compound; space group; system; theory; remark; D(E) averaged from about 0.2 eV below to about 0.2 eV above EF [states/eV per atom]
Sr; Im-3m; (001) surface, 11.7 Å film; GGA-PBEsol; -; 1.355
Fe; -; film with its surfaces parallel to the (0001) planes, slab thickness of about 10 Å; GGA-PBEsol; doubtful; 1.676
As2Ga2ScTa; F222, no. 22; (110) surface, t_film = 6.6 Å; PBE+rVV10L; -; 0.372
ordered Ta0.5Nb0.5N; P-6m2, no. 187; (11-20) surface, t_film = 7.4 Å; r2SCAN+SOC; -; 0.355
CoP2PtW2; Pmn2_1, no. 31; (100) surface, t_film = 5.9 Å; GGA-PBEsol; -; 0.856
COSc2; R-3m, no. 166; (10-10) surface, t_film = 3.7 Å; r²SCAN; -; 0.569
ordered In0.25Al0.75As; I4/mmm, no. 139; (100) surface, t_film = 5.4 Å; GGA-PBEsol; -; 0.455
ordered Ta0.5Nb0.5C; C2/m, no. 12; (100) surface, t_film = 17.8 Å; RPBE; -; 0.288